Calculated properties

[PBEsol] Mn5 cluster on defective freestanding 1L-MoS₂, with 1 of every 16 top-face S atoms missing, without surface reaction (remark: the same calculation in r2SCAN+rVV10 missed its lab check; rests on an intact structure that is metastable against reacting with the surface; the flat form isn't level): E(heaped or upright) − E(flat-lying) = -1.32 eV
[rev-vdW-DF2] a 2-atom Co cluster on α-cristobalite SiO2(101) with 2.4 OSiMe3 and 2.4 OH per nm², unreacted with the surface (remark: the same calculation in r2SCAN+rVV10 missed its lab check; an atom lies within the surface; may include a change of the surface itself; rests on an intact structure that is metastable against reacting with the surface): E(heaped or upright) − E(flat-lying) = 0.01 eV
[r²SCAN+rVV10] 3-atom indium nucleus on the surface of monolayer MoTe₂, without surface reaction (remark: this method missed its lab check): E(heaped or upright) − E(flat-lying) = 0.40 eV
[r²SCAN+rVV10] a 4-atom Re cluster on bare θ-TaN(0001), ending in Ta, unreacted with the surface (remark: this method missed its lab check; the slab's magnetism may be an artefact): E(heaped or upright) − E(flat-lying) = 2.37 eV
[r²SCAN+rVV10] 4-atom Bi cluster on the hydroxylated m-HfO₂ (1̄11) surface, with terminal and bridging OH coverages of 2.3 and 2.3 nm⁻², without surface reaction (remark: this method missed its lab check; the flat form isn't level): E(heaped or upright) − E(flat-lying) = -1.00 eV
[PBEsol] a 3-atom Sb cluster on bare RuAl(110), unreacted with the surface (remark: the same calculation in r2SCAN+rVV10 missed its lab check): E(heaped or upright) − E(flat-lying) = 2.70 eV
[RPBE] TiC(100)-supported Pd_6 cluster (bare support), without surface reaction (remark: the same calculation in r2SCAN+rVV10 missed its lab check): E(heaped or upright) − E(flat-lying) = 0.21 eV
[rev-vdW-DF2] Pt_3 adsorbed on pristine rutile TiO₂(110), without surface reaction (remark: the same calculation in r2SCAN+rVV10 missed its lab check; depends on the slab's thickness): E(heaped or upright) − E(flat-lying) = -0.13 eV